DFT results

| Formula | Symmetry | Case | Method | Total energy per atom referenced to zero strain [meV atom⁻¹] | Mean in-plane normal stress in the tension-positive convention [GPa] |
|---|---|---|---|---|---|
| wurtzite CdSe | P6₃mc | -0.8% biaxial strain in the (11-20) plane | DFT-PBEsol | 0.905 | -0.533 |
| Al2TeSe4 | I4/m | +2% biaxial strain in the (001) plane | DFT-PBEsol | 2.178 | 0.718 |
| F₄MgRbTl | I4mm | -2.4% biaxial strain in the (001) plane | DFT-PBEsol | 6.236 | -2.703 |
| BiBr₆CsNa₂ | R3 | -2.4% biaxial strain in the (0001) plane | WC | 2.898 | -0.581 |